Simulation summary

According to DFT (PBE), In at the Ge position (site 2 of 2) in Ge5HfN8 (space group I-4) (1 out of 10) (remark: doubtful) has a net spin moment of the cell of 1 μB.